Q: What does HSE06 give for VO(SeO4) (space group C2/c, No. 15)?
A: The ion-clamped dielectric constant is 4.55, the real part of the refractive index is 2.13, the optical birefringence is 0.639, the electronic zero-frequency reflectivity R(0) is 0.131 and the electronic part of the polarisability (αel) is 11.2 Å³ per formula unit.

Task: estimate the r2SCAN+rVV10 result for Cu2BeSnTe4 (space group I-4) (at 600 K).
Answer: phononic part of the thermal conductivity 4.1 W m-1 K-1, isotope-pure lattice thermal conductivity (LTC) 4.1 W m-1 K-1, lattice thermal conductivity of a polycrystal with 100 nm grains 2.4 W m-1 K-1, thermal diffusivity α (lattice only) 2.7 mm²/s, constant-volume heat capacity 1.53 MJ/(m³ K) and heat-capacity-weighted mean anharmonic linewidth relative to frequency (%) 3.2

Q: What does r2SCAN+rVV10 give for Na2AgSb (space group Cmcm, No. 63)?
A: The average on-site force constant of Na is 26 N/m, the average on-site force constant of Ag is 72 N/m and the average on-site force constant of Sb is 91 N/m.

Task: estimate the r2SCAN result for GdZnPO (space group R-3m) (at 600 K).
Answer: intragranular κ_lat along the a axis (grain size 100 nm) 3.2 W m-1 K-1, intragranular κ_lat along the b axis (grain size 100 nm) 3.2 W m-1 K-1 and c-axis lattice thermal conductivity of a single 100 nm grain 1.6 W m-1 K-1

Task: estimate the r2SCAN result for Sc2TiO5 (space group Cmcm).
Answer: E_form -3.66 eV per atom

Task: estimate the HSE06+SOC result for electrons in CaY2F8 (space group Fmm2).
Answer: thermopower S with 1e+18 carriers/cm³ at 600 K -521 μV/K, thermopower S with 1e+19 carriers/cm³ at 600 K -324 μV/K and thermopower S with 1e+20 carriers/cm³ at 600 K -144 μV/K

Task: estimate the r2SCAN result for Nb2CP (space group P63/mmc, No. 194).
Answer: square root of the per-axis mean-square displacement (MSD) of Nb at 298 K 0.053 angstrom, square root of the per-axis mean-square displacement (MSD) of C at 298 K 0.063 angstrom and square root of the per-axis mean-square displacement (MSD) of P at 298 K 0.057 angstrom

Task: estimate the r2SCAN+SOC result for holes in Li8Pb3 (space group R-3m, No. 166) (remark: The undoped crystal's own electrons and holes change the coefficient by 10 μV/K or more up to 10²⁰ per cm³ at 300 K, up to 10²¹ at 600 K and up to 10²¹ at 900 K, and the second set's often at heavier doping and lower temperature too. Those values hang on the overlap, and on giving electrons and holes the same relaxation time. r2SCAN can close a real gap. HSE06 gives these bands no gap).
Answer: thermopower S with 1e+18 carriers/cm³ at 300 K 2 μV/K, thermopower S with 1e+19 carriers/cm³ at 300 K 2 μV/K, thermopower S with 1e+20 carriers/cm³ at 300 K 2 μV/K and thermopower S with 1e+21 carriers/cm³ at 300 K 1 μV/K

Q: What does HSE06+SOC give for holes in YAg3S3 (space group R-3)?
A: The thermopower S with 1e+18 carriers/cm³ at 900 K is 733 μV/K, the thermopower S with 1e+19 carriers/cm³ at 900 K is 535 μV/K, the thermopower S with 1e+20 carriers/cm³ at 900 K is 338 μV/K and the thermopower S with 1e+21 carriers/cm³ at 900 K is 150 μV/K.

Task: estimate the r2SCAN+SOC result for holes in WO3 (space group P-421m, No. 113).
Answer: thermopower S with 1e+18 carriers/cm³ at 900 K 798 μV/K, thermopower S with 1e+19 carriers/cm³ at 900 K 602 μV/K, thermopower S with 1e+20 carriers/cm³ at 900 K 405 μV/K and thermopower S with 1e+21 carriers/cm³ at 900 K 218 μV/K

Task: estimate the r2SCAN result for Cs2PdC2 (space group P-3m1, No. 164) (300 K).
Answer: phononic part of the thermal conductivity 4.6 W m-1 K-1, isotope-pure lattice thermal conductivity (LTC) 4.7 W m-1 K-1, lattice thermal conductivity of a polycrystal with 100 nm grains 4.0 W m-1 K-1, thermal diffusivity α (lattice only) 3.9 mm²/s, constant-volume heat capacity 1.19 MJ/(m³ K) and heat-capacity-weighted mean anharmonic linewidth relative to frequency (%) 3.7

Q: What does r2SCAN+SOC give for electrons in Hf2TiNi4Sb4 (space group I-42m, No. 121) (remark: The undoped crystal's own electrons and holes change the coefficient by 10 μV/K or more up to 10¹⁸ per cm³ at 600 K and up to 10¹⁹ at 900 K, and the second set's often at heavier doping and lower temperature too. Those values hang on the gap, and on giving electrons and holes the same relaxation time. HSE06 gives these bands a gap of 0.73 eV)?
A: The maximum PF/τ at 300 K is 16 ×10¹⁰ W/(m K² s), the maximum PF/τ at 600 K is 46 ×10¹⁰ W/(m K² s) and the maximum PF/τ at 900 K is 72 ×10¹⁰ W/(m K² s).